According to PET-OMat-S (machine-learned potential), Ti6AgAl in P-6m2 has a G_Hill of 47.49 GPa, a VRH-averaged elastic modulus E of 123.9 GPa, a C11 of 165.8 GPa, a C12 of 75.70 GPa, a C13 of 71.49 GPa and a C33 of 180.9 GPa.